Compound, Symmetry, Functional, Remark, Energy of mixing from NaH and KH in the Fm-3m structure [meV/atom]
potassium sodium hydride K3NaH4, "Pm-3m, #221", PBEsol, doubtful: the cell and its end members may not have kept one structure, 33.59